Calculated properties

Rh4Bi4Se3S (R3) (-0.8% uniaxial strain along [11-20]) was studied in DFT-HSE06, where its calculated band gap equals 0.81 eV.